First-principles data

formula  symmetry  case  functional  remark  result
Ag₂PbGeS₄  Ama2, no. 40  bromine-for-sulfur substitution (site 3 of 3), 4.17% Br-doped  r2SCAN meta-GGA  -  lattice constant a 10.31 Å; lattice constant b 10.40 Å; lattice constant c 6.907 Å; mean distance from the doped site to its 3 nearest neighbours 2.798 Å; change in volume per atom 1.431 %
NaLa₂TlTe₄  P2/m, no. 10  -  vdW-DF3-opt2  -  calculated widest gap near the Fermi level 1.072 eV; calculated gap between filled and empty levels 1.072 eV
V₂RhPt₃  Pmm2, no. 25  (110) facet, 8.7 Å thick film  SG4  doubtful: it includes the strain energy of another functional's geometry  surface energy 2.44 J/m2
InGa₄BAs₆  P4̄m2, no. 115  -  r2SCAN meta-GGA  -  lattice constant a 3.932 Å; lattice constant c 17.07 Å
LuTaO₄  C2/m, no. 12  (110) facet, 11.3 Å thick film  HSE06 hybrid DFT  -  calculated band gap 5.74 eV
Ti₂CoIn  P1̄, no. 2  aluminum-for-cobalt substitution, 1 of 6 replaced  r²SCAN+rVV10  doubtful: the average over energy may be far from the value at the Fermi level itself, and can even change the other way  density of states within about 0.4 eV of the Fermi level 0.766 states/eV per atom
MgVO₃  Cmcm, no. 63  (010) facet, 5.1 Å thick film  r2SCAN meta-GGA  -  net moment 0.20 μB/atom
In2GaAl3As6  P31m  -  DFT (PBEsol)  -  calculated widest gap near the Fermi level 0.717 eV; calculated gap between filled and empty levels 0.717 eV